crystal & space group & method & remark & bulk elastic modulus [GPa] \\
\hline
YAgSSe & #4 & PBEsol & - & 64 \\
Y$_{2}$Ni$_{6}$B & #225 & MACE-MPA-0 (machine-learned potential) & doubtful: the cell is unstable against strain in DFT & 126 \\
LaCu$_{2}$Si$_{2}$ & #69 & PBEsol & - & 119 \\
CoPd2PtSe6 & R-3 & PBEsol & - & 81 \\
LaPdAuSn$_{2}$ & #11 & PET-OMat-S (machine-learned potential) & - & 82 \\
Ta$_{4}$WCr & #123 & PBEsol & - & 229 \\
Ru$_{4}$FeIr$_{4}$ & #139 & PET-OMat-S (machine-learned potential) & - & 207 \\
CuMn$_{2}$GeO$_{6}$ & #146 & PET-OMat-S (machine-learned potential) & - & 144 \\
Sc$_{3}$AuAl$_{2}$ & #123 & PBEsol & - & 91 \\
BaPdGe & P213 & PET-OMat-S (machine-learned potential) & - & 55 \\
Hf$_{2}$WCr$_{3}$ & #166 & HSE06 & - & 216 \\
CdZn$_{2}$S$_{2}$Te & #156 & PBEsol & - & 60 \\